Calculated properties

B_Be in trigonal BeBr2 in P3121, trigonal (1 in every 9 substituted) was studied in MACE-MPA-0+D3(BJ) (machine-learned potential), where its substitution energy E_sub equals 3.17 eV. Within r²SCAN, As_Se in antifluorite Li2Se (1 in every 16 substituted) is found to have a substitution energy E_sub of 3.33 eV. Cl substituting for I in demicheleite-(I) (BiSI) in Pnma (1 in 8) was studied in r²SCAN+D3(BJ), where its substitution energy E_sub equals -0.46 eV. Within TPSS, O_B in orthorhombic V5B2Si in Fmmm, orthorhombic (1 in every 8 substituted) (remark: doubtful: it includes the strain energy of another functional's geometry) is found to have a substitution energy E_sub of -0.66 eV.